Simulation summary

Calculations on V_Ni⁰ in tetragonal Mg2Rh5NiB2 (space group #127) (calculated in a cell of 40 atoms) with HISS yield a DOS within ~0.4 eV of EF of 0.258 states/eV per atom, a degree of spin polarisation around EF of -4.74 % and a maximum atom-resolved spin moment of 1.478 μB.
Calculations on Ga_In in tetragonal La2Pt2In (space group #127) (1 in every 6 substituted) with DFT (r2SCAN) yield a length of lattice vector a of 7.924 Å, a c-axis lattice parameter of 3.920 Å, an avg. dopant–NN distance (4 neighbors) of 3.102 Å and a volumetric strain based on volume per atom of -0.613 %.
With DFT (r2SCAN), we obtain for hexagonal Ca2Mg6Y (space group #191) a length of lattice vector a of 9.142 Å, a c-axis lattice parameter of 3.481 Å, a density ρ of 2.075 g/cm³, a mean nearest-neighbor separation of 3.167 Å and a shortest interatomic distance d_min of 3.011 Å.
With hybrid DFT (HSE06), we obtain for the rhombohedral BaAg2Al(11-20) surface (space group #166) (11.4 Å thick) a calculated energy band gap of 0.00 eV.
With vdW-DF-cx, we obtain for rhombohedral CaNi4O8 (space group #166) a DOS within ~0.4 eV of EF of 0.616 states/eV per atom, a degree of spin polarisation around EF of 33.14 % and a maximum atom-resolved spin moment of 1.201 μB.
With DFT (r2SCAN), we obtain for Re_Si in tetragonal tribarium silicate (space group #140) (1 in every 4 substituted) a length of lattice vector a of 7.319 Å, a c-axis lattice parameter of 11.64 Å, an avg. dopant–NN distance (4 neighbors) of 1.860 Å and a volumetric strain based on volume per atom of 3.797 %.
With hybrid DFT (HSE06), we obtain for V_Pd⁰ (4-fold site) in tetragonal La2Pd3AgP4 (space group #115) (calculated in a cell of 40 atoms) a DOS within ~0.4 eV of EF of 0.250 states/eV per atom.
With r2SCAN+D3(BJ), we obtain for the tetragonal Ti2ZnSn(1 0 0) surface (space group #139) (4.0 Å thick) a work function φ of 4.10 eV.